We ran HSE06 on Nb₂Co₃Ni₃ (#21) and found that its density of states within about 0.4 eV of the Fermi energy is 0.330 states/eV per atom, its spin polarization around the Fermi energy is -16.88 %, its maximum zone-centre phonon frequency ω_max of the modelled cell is 265.9 cm-1, its maximum spin magnetic moment on a single atom is 1.963 Bohr magnetons and its mixing energy relative to NbCo₃ and NbNi₃ in the I4/mmm structure is -39.52 meV/atom.
When W₃S₈O (#65) (at a pressure of 4 GPa) is calculated with r2SCAN+SOC, the density of states within about 0.4 eV of the Fermi energy is 0.474 states/eV per atom.
We ran r2SCAN+D4+SOC on La₆As₂Se₃S (#5) (with the lattice vectors of La₆P₂Se₃S) and found that its density of states within about 0.4 eV of the Fermi energy is 0.463 states/eV per atom.
When SrAgGa₃ (#42) is calculated with PBEsol, the density of states within about 0.4 eV of the Fermi energy is 0.360 states/eV per atom and the maximum zone-centre phonon frequency ω_max of the modelled cell is 207.2 cm-1.
When FeRh₃Al₂ (#123) is calculated with PBEsol+SOC, the density of states within about 0.4 eV of the Fermi energy is 0.525 states/eV per atom, the maximum spin magnetic moment on a single atom is 3.148 Bohr magnetons and the largest orbital moment magnitude on any atom is 0.050 Bohr magnetons.
We ran HSE06 on Ba₃FeBi₂O₉ (#164) and found that its density of states within about 0.4 eV of the Fermi energy is 0.061 states/eV per atom, its spin polarization around the Fermi energy is -38.20 %, its shear modulus (VRH average) is 75.42 GPa, its VRH-averaged elastic modulus E is 190.8 GPa, its elastic constant C11 is 236.7 GPa and its elastic constant C12 is 85.92 GPa.
When PtSe (P42/mmc) is calculated with PBEsol, the density of states within about 0.4 eV of the Fermi energy is 0.272 states/eV per atom and the maximum zone-centre phonon frequency ω_max of the modelled cell is 284.7 cm-1.
When W3Te4 (P63/m) is calculated with HSE06, the density of states within about 0.4 eV of the Fermi energy is 0.412 states/eV per atom.